DFT results

r²SCAN run on Sr₃WO₆ (tristrontium tungstate) [#148] finished: strongest infrared line = 338 cm-1, strongest infrared line's intensity = 3321 km/mol, total infrared intensity = 9288 km/mol, highest polar longitudinal frequency = 682 cm-1
r²SCAN+rVV10 and r²SCAN run on CaSn₄Te₅ [#71] finished: strongest infrared line = 12 cm-1, strongest infrared line's intensity = 2979 km/mol, total infrared intensity = 8729 km/mol, highest polar longitudinal frequency = 184 cm-1
r²SCAN run on Rh₂O₃ (rhodium(III) oxide) [#60] finished: strongest infrared line = 557 cm-1, strongest infrared line's intensity = 305 km/mol, total infrared intensity = 1415 km/mol, highest polar longitudinal frequency = 667 cm-1
r²SCAN+U and HSE06 run on Zn3V4(PO4)6 [P-1] finished: strongest infrared line = 1154 cm-1, strongest infrared line's intensity = 3934 km/mol, total infrared intensity = 34790 km/mol, highest polar longitudinal frequency = 1257 cm-1
r²SCAN+rVV10 and r²SCAN run on Au₃InTiTe₄ [#215] finished: strongest infrared line = 103 cm-1, strongest infrared line's intensity = 255 km/mol, total infrared intensity = 667 km/mol, highest polar longitudinal frequency = 264 cm-1
r²SCAN run on AgBiMo₂O₈ [#119] finished: strongest infrared line = 776 cm-1, strongest infrared line's intensity = 5432 km/mol, total infrared intensity = 11458 km/mol, highest polar longitudinal frequency = 911 cm-1
r²SCAN+rVV10 and r²SCAN run on Tl₃AsSe₃ (thallium arsenic selenide) [#160] finished: strongest infrared line = 235 cm-1, strongest infrared line's intensity = 418 km/mol, total infrared intensity = 1158 km/mol, highest polar longitudinal frequency = 246 cm-1
r²SCAN+rVV10 and r²SCAN run on CdZn₃Se₄ [#38] finished: strongest infrared line = 198 cm-1, strongest infrared line's intensity = 311 km/mol, total infrared intensity = 1357 km/mol, highest polar longitudinal frequency = 244 cm-1